DFT results

rev-vdW-DF2//r2SCAN+rVV10 predicts that the ligand transfer O* + MoF6 → O-MoF5* + F*, which hands F to a top Mg atom (originally bonded to 5 O) on clean MgO(100) surface (1.41 nm² cell) (remark: not checked against measurements; a higher saddle may lie on the way; a lower path may exist; the path was followed in a higher electronic state) has a barrier height measured from the adsorbed state of 1.39 eV and a ΔE_TS (relative to the separated reactants) of -0.48 eV.
rev-vdW-DF2//r2SCAN+rVV10 gives the etch step (*Si)2SiBr2 → the surface without it + SiBr2(g) (SiBr2 leaving; once the site has reacted with 1 HBr) on Si(111), with one H on each top Si atom (1.15 nm² cell) (remark: r2SCAN+rVV10 missed its lab check on barriers; the saddle may be that of another motion) a kinetic barrier of 2.26 eV, a reverse activation barrier with respect to the adsorbed final state of 0.17 eV and an overall energy barrier (largest increase from any state to a subsequent one, including desorption) of 2.70 eV.
rev-vdW-DF2//r2SCAN+rVV10 predicts that the reaction SiH2Br2(g) → SiH2Br* + Br* (dissociative adsorption; SiH2Br goes to the Ge rest atom and Br to the Ge adatom) at an adatom and the nearest rest atom (bare Ge and bare Ge) on clean Ge(111)-(2×2) with adatoms (1.66 nm² cell) (remark: r2SCAN+rVV10 missed its lab check on barriers) has a ΔE‡ (from the adsorbed state) of 0.32 eV, an energy of the transition state above the separated reactants of -0.11 eV, an E_a,rev of 0.95 eV and a ΔE‡_overall, largest rise from any state to a subsequent one of 0.32 eV.
HSE06-D3(BJ)//r2SCAN+rVV10 predicts that the reaction O-SiMe2Cl* + H2O → O-SiMe2(OH)* + HCl (co-reactant's ligand exchange; following O-H* + SiMe2Cl2 → O-SiMe2Cl* + HCl; the grafted Si is bonded to one O of the surface) on amorphous SiO2 with 4.1 OH per nm² (1.45 nm² cell) (remark: r2SCAN+rVV10 missed its lab check on barriers; one patch of a glass that a learned potential made) has an intrinsic activation energy (adsorbed state to transition state) of 1.00 eV, a ΔE_TS (vs. separated reactants) of 0.51 eV and a reverse activation barrier E_a,r with respect to the adsorbed products of 0.92 eV.
RPBE//r2SCAN+rVV10 predicts that the ligand transfer F* + BCl3 → Cl* + BFCl2, which hands Cl to a top Sn atom (originally bonded to 6 F; already with 2 Cl in place of as many F) on (001) SnF₄ (1.65 nm² cell) (remark: r2SCAN+rVV10 missed its lab check on barriers) has a barrier height measured from the adsorbed state of 0.77 eV, a ΔE_TS (relative to the separated reactants) of 0.91 eV and a reverse barrier height referenced to the adsorbed products of 0.27 eV.
RPBE//r2SCAN+rVV10 gives the reaction N-H* + ScCp3 → N-Sc(C5H5)2* + CpH (first ligand exchange) on β-Si₃N₄(0001) surface with 6.0 NH₂/nm² and 6.0 NH/nm² (1.50 nm² cell) (remark: r2SCAN+rVV10 missed its lab check on barriers) an intrinsic activation energy (adsorbed state to transition state) of 1.59 eV, a ΔE_TS (vs. separated reactants) of 2.55 eV, a reverse activation barrier E_a,r with respect to the adsorbed products of 1.56 eV and an overall energy barrier including desorption (largest rise from any state to a subsequent one) of 2.55 eV.
ωB97M-V//r2SCAN+rVV10 gives the etch step (*GeH)(*Si)2Si(OH) + HCl(g) → (*GeH)(*Si)SiCl(OH) + *SiH (HCl breaking the Si-Si back bond) on Si₀.₅Ge₀.₅(100) in which every dimer has its Si capped by OH and its Ge by H, on alternate sides of the row (at a site where one Si atom starts bonded to O at 1.66, Si at 2.35, Si at 2.37, Ge at 2.47 Å, 1.22 nm² cell) (remark: r2SCAN+rVV10 missed its lab check on barriers; a lower path may exist; one random arrangement of the alloy) a barrier height measured from the adsorbed state of 1.67 eV, a ΔE_TS (relative to the separated reactants) of 1.25 eV and a reverse reaction barrier of 2.00 eV.
rev-vdW-DF2//r2SCAN+rVV10 gives the reaction H* + H* → H2(g) (recombinative desorption) at a threefold atom at the trench's edge and the dimer atom that it bears (In-H and As-H) on β2 phase of the otherwise clean InAs(001)-(2×4) surface (2.96 nm² cell) (remark: r2SCAN+rVV10 missed its lab check on barriers) a forward reaction barrier, E_a,fwd of 1.35 eV and an E_b,rev referenced to the adsorbed products of 1.57 eV.
r2SCAN+rVV10 predicts that the reaction SiH2Cl2 → SiH2Cl* + Cl* (dissociative adsorption) on bare α-Al2O3(0001) (1.37 nm² cell) (remark: this method missed its lab check on barriers) has an intrinsic activation energy (adsorbed state to transition state) of 0.22 eV, a ΔE_TS (vs. separated reactants) of -0.73 eV and an E_a,rev of 1.19 eV.
rev-vdW-DF2 on r2SCAN+rVV10 geometries predicts that the reaction Si-O + CH3OH → Si-OCH3 + H-O of one molecule with one Si-O bond in glassy HfSiO₄ (mean over 3 typical bonds) (remark: barely checked against measurements; a learned potential made the glass; probably about 0.2 eV too low, to judge by coupled cluster on molecules; the search is unsure in glasses with a metal; at some sites the attacked bond doesn't fully break; at some sites a higher saddle may lie on the way; at some sites it includes the molecule's move from another atom, where it may react more easily) has an energy barrier relative to the most stable pre-reaction complex at the bond of 1.51 eV.
RPBE//r2SCAN+rVV10 gives the etch step (*N)(*O)2Si(NH2) + HF(g) + H2O(g) → (*N)(*O)SiF(NH2) + *OH + H2O(g) (HF breaking the Si-O back bond, with H2O as the proton's relay) on amorphous Si₂N₂O surface with 1.7 NH₂/nm², 3.4 OH/nm² and 3.4 NH/nm² (at the Si that starts bonded to O at 1.63, O at 1.64, N at 1.71 and N at 1.72 Å, whose 1.63 Å bond breaks, 1.18 nm² cell) (remark: r2SCAN+rVV10 missed its lab check on barriers; a higher saddle may lie on the way; a lower path may exist; its edge-sharing tetrahedra may be unusually reactive; one patch of a glass that a learned potential made; one site of one small amorphous model; the surface is metastable, as it has a lower form) a barrier height ΔE‡ above the adsorbed pre-reaction complex of 1.36 eV, a ΔE_TS vs. isolated reactants of 0.56 eV and a reverse activation barrier with respect to the adsorbed final state of 0.78 eV.
PBE0-D3(BJ) on r2SCAN+rVV10 geometries predicts that the reaction Si-O + HF → Si-F + H-O of one molecule with one Si-O bond in amorphous CaMgSi2O6 (at one 1.67 Å bond picked as typical, with the attacked Si bonded to 4 O, and the leaving O to 2 Si and 1 Ca at angles of 88° and 111° to the bond) (remark: barely checked against measurements; a learned potential made the glass; other bonds change too; probably about 0.2 eV too low, to judge by coupled cluster on molecules; the search is unsure in glasses with a metal; includes the molecule's move from another atom, where it may react more easily) has an energy barrier relative to the most stable pre-reaction complex at the bond of 1.36 eV.
r2SCAN+rVV10 gives the reaction W(CO)6 → W(CO)5* + CO* (dissociative adsorption) on Ir(111) clean surface (1.02 nm² cell) (remark: this method missed its lab check on barriers; a barrierless path may exist; a higher saddle may lie on the way; other bonds change too) a forward barrier from the beginning of the reaction path of 0.13 eV, an energy of the transition state above the separated reactants of -3.24 eV and an E_a,rev of 0.14 eV.
rev-vdW-DF2//r2SCAN+rVV10 predicts that the etch step NF3(g) → F (on 1 Zn) + NF2 (on 1 S) (NF3 breaking its N-F bond) on sphalerite-type ZnS(110), clean surface (1.22 nm² cell) (remark: not checked against measurements) has a barrier height measured from the adsorbed state of 0.22 eV, a ΔE_TS (relative to the separated reactants) of 0.04 eV, a reverse reaction barrier of 0.37 eV and a max_(i<j) (E_j − E_i) along the reaction path of 0.22 eV.
HSE06-D3(BJ)//r2SCAN+rVV10 gives the reaction CH3* + H* → CH4(g) (recombinative desorption) at two bonded surface atoms (Ga-CH3 and N-H) on GaN(10-10), clean except for one Si in the nearest like top site not bonded to the site (1.32 nm² cell) (remark: r2SCAN+rVV10 missed its lab check on barriers) a forward reaction barrier, E_a,fwd of 2.44 eV and an E_b,rev referenced to the adsorbed products of 1.00 eV.
HSE06-D3(BJ)//r2SCAN+rVV10 gives the reaction O-H* + ZnEt2 → O-ZnEt* + C2H6 (first ligand exchange) on hydroxylated rutile SnO₂(110) at terminal and bridging OH coverages of 4.7 and 4.7 per nm² (1.29 nm² cell) (remark: r2SCAN+rVV10 missed its lab check on barriers; charge probably enters the slab's conduction band, so it's sensitive to the k-mesh and method; its electronic state is in doubt; sensitive to the slab's thickness; the path was followed in a higher electronic state; the surface has already gained unpaired spins) a ΔE‡ (from the adsorbed state) of 0.36 eV.
HSE06-D3(BJ)//r2SCAN+rVV10 predicts that the reaction O-H* + ZrBr4 → O-ZrBr3* + HBr (first ligand exchange) on hydroxylated monoclinic ZrO₂(-111) with 4.5×10¹⁴ cm⁻² bridging OH groups (1.33 nm² cell) (remark: r2SCAN+rVV10 missed its lab check on barriers) has a forward activation energy, maximum minimum-to-transition-state rise of 0.80 eV, an energy of the transition state above the separated reactants of -2.88 eV, a reverse activation energy from an intermediate of 1.05 eV and an overall energy barrier including desorption (largest rise from any state to a later one) of 1.51 eV.
rev-vdW-DF2//r2SCAN+rVV10 predicts that the reaction SiCl3* → SiCl2* + Cl* (further dissociation; following Si2Cl6 → SiCl3* + SiCl3*; the grafted Si is bonded to one O of the surface; SiCl3 = trichlorosilyl) on unpassivated monoclinic HfO₂(-111) surface (1.31 nm² cell) (remark: not checked against measurements) has a forward reaction barrier, E_a,fwd of 0.80 eV and an E_a,rev of 0.70 eV.
PBE0-D3(BJ) on r2SCAN+rVV10 geometries gives the reaction Si-C + H2S → Si-SH + H-C of one molecule with one Si-C bond in amorphous Si₄₀O₄₀N₁₈C₁₀H₁₄ cell representing SiOCN with 11 at.% H (at the bond with the lowest transition state found) (remark: barely checked against measurements; the glass is a bond-switching model; probably about 0.2 eV too low, to judge by coupled cluster on molecules) an energy barrier relative to the most stable pre-reaction complex at the bond of 1.09 eV.
RPBE//r2SCAN+rVV10 gives the reaction AsH3(g) → AsH2* + H* (dissociative adsorption; AsH2 goes to the Al atom and H to the N atom) at two bonded surface atoms (bare Al and bare N) on clean AlN(10-10) surface (1.23 nm² cell) (remark: r2SCAN+rVV10 missed its lab check on barriers) an intrinsic activation energy (adsorbed state to transition state) of 0.76 eV, a ΔE_TS (vs. separated reactants) of 0.36 eV and an E_a,rev of 1.99 eV.
r2SCAN+rVV10 predicts that the reaction Al(CH3)3(g) → Al(CH3)2* + CH3* (dissociative adsorption; Al(CH3)2 goes to the N atom and CH3 to the In atom) at two bonded surface atoms (bare In and bare N) on clean InN(11-20) (1.40 nm² cell) (remark: this method missed its lab check on barriers; the saddle covers only part of the step; the saddle may be that of another motion) has a ΔE‡ (from the adsorbed state) of 0.40 eV, an energy of the transition state above the separated reactants of -2.41 eV and an E_a,rev of 0.15 eV.
RPBE//r2SCAN+rVV10 predicts that the reaction PH3(g) → PH2* + H* (dissociative adsorption; PH2 goes to the Ga atom and H to the As atom) at two bonded surface atoms (bare Ga and bare As) on clean GaAs(110), strained by +3.0% in its plane (1.44 nm² cell) (remark: r2SCAN+rVV10 missed its lab check on barriers) has a ΔE‡ (from the adsorbed state) of 1.25 eV, an energy of the transition state above the separated reactants of 1.04 eV and an E_a,rev of 1.10 eV.
r2SCAN+rVV10 gives the reaction H2 → H* + H* (dissociative adsorption) on Cu(100) clean surface (1.01 nm² cell) (remark: this method missed its lab check on barriers) a ΔE‡ (from the adsorbed state) of 0.32 eV, an energy of the transition state above the separated reactants of 0.23 eV, an E_a,rev of 0.88 eV and a ΔE‡_overall, largest rise from any state to a subsequent one of 0.32 eV.
RPBE//r2SCAN+rVV10 gives the reaction AsH2C(CH3)3(g) + Cl* → AsHC(CH3)3* + HCl(g) (exchange with a surface group; the molecule's H atom bonds to the surface group's Cl atom, and the rest of the molecule stays on the surface) at a surface In atom on otherwise clean InP(110) (a neighbouring P bears H, 1.47 nm² cell) (remark: not checked against measurements; no saddle was found) a ΔE‡ (from the adsorbed state) of 1.19 eV.
RPBE//r2SCAN+rVV10 predicts that the ligand transfer F* + SiCl3(CH3) → Cl* + SiFCl2(CH3), which hands Cl to a top Li atom (originally bonded to 5 F) on (100) LiF (1.18 nm² cell) (remark: r2SCAN+rVV10 missed its lab check on barriers; a lower path may exist) has a barrier height measured from the adsorbed state of 0.94 eV, a ΔE_TS (relative to the separated reactants) of 1.22 eV and a reverse barrier height referenced to the adsorbed products of 0.13 eV.
HSE06-D3(BJ)//r2SCAN+rVV10 gives the reaction OH* + phenol → OPh* + H2O (surface group's replacement) on OH-terminated anatase TiO₂(001) with 4.7 terminal OH groups per nm² (1.28 nm² cell) (remark: not checked against measurements) a ΔE‡ (from the adsorbed state) of 0.78 eV, an energy of the transition state above the separated reactants of -0.26 eV, an E_b,rev referenced to the adsorbed products of 0.24 eV and an overall energy barrier including desorption (largest rise from any state to a later one) of 0.78 eV.
rev-vdW-DF2 on r2SCAN+rVV10 geometries gives the reaction Ge-Ge + CH3OH → Ge-OCH3 + H-Ge of one molecule with one Ge-Ge bond in glassy GeSe (mean over 3 typical bonds) (remark: barely checked against measurements; a learned potential made the glass; probably about 0.2 eV too low, to judge by coupled cluster on molecules; many such bonds gave no path; at some sites the attacked bond doesn't fully break) an energy barrier relative to the most stable pre-reaction complex at the bond of 2.00 eV.
HSE06-D3(BJ)//r2SCAN+rVV10 predicts that the reaction GeH4(g) + H* → GeH3* + H2(g) (exchange with a surface group; the molecule's H atom bonds to the surface group's H atom, and the rest of the molecule stays on the surface) at a surface Ga atom on GaN (0001) face covered with adsorbed hydrogen (H on three top atoms in four, 1.05 nm² cell) (remark: not checked against measurements) has a ΔE‡ (from the adsorbed state) of 1.01 eV, an energy of the transition state above the separated reactants of 0.26 eV and an E_b,rev referenced to the adsorbed products of 0.79 eV.